Calculated properties

At the LAK on r²SCAN geometries level, an O atom (bonded to 1 In, 1 Ga and 2 Zn; 3.02 Å from the defect) at an O vacancy (charge 0; the missing O was bonded to 1 In and 3 Zn; nearest metals In at 1.6 Å, Zn at 1.8 Å, Zn at 2.2 Å, Zn at 2.6 Å and In at 3.2 Å) in non-crystalline InGaZnO4 (remark: such values missed their lab check; a learned potential made the glass; the sign means little, as η is near 1) shows a nuclear quadrupole coupling constant C_Q of ¹⁷O of 2.43 MHz. At the LAK on r²SCAN geometries level, an O atom (bonded to 2 In and 1 Ga; 3.90 Å from the defect) at interstitial H (charge -1; as a hydroxyl; nearest metals Ga at 2.4 Å, In at 2.7 Å, In at 2.7 Å, In at 2.8 Å and In at 2.8 Å) in amorphous indium gallium zinc oxide with an atomic ratio of In:Ga:Zn = 2:1:1 (remark: such values missed their lab check; a learned potential made the glass; metals trap two of the electrons, and in HSE06 such forms are almost never as stable as charge +1) shows a nuclear quadrupole coupling constant C_Q of ¹⁷O of 4.08 MHz. At the r²SCAN with semicore states level, an O atom (bonded to 3 Zn at 1.85 to 1.93 Å) in amorphous indium gallium zinc oxide with an atomic ratio of In:Ga:Zn = 2:2:1 (pristine structure from quench run 3) (remark: such values missed their lab check; a learned potential made the glass) shows a nuclear quadrupole coupling constant C_Q of ¹⁷O of -4.68 MHz.